{"compound": "tetragonal IrNiSn4", "space_group": "P4/mmm", "method": "DFT (PBEsol)", "remark": "without LO-TO splitting", "highest-frequency Γ mode without LO–TO splitting [cm⁻¹]": 186}